When tetragonal Ti$_{3}$Ni$_{2}$Ru (space group P4/mmm, #123) is calculated with r2SCAN meta-GGA, the product of resistivity and electron mean free path along the least favourable axis is 33.5 ×10⁻¹⁶ Ω m².